Simulation summary

Compound  Symmetry  Functional  Effective mass of electrons [m_e]
S2SeY2  Immm  DFT (PBEsol)  0.42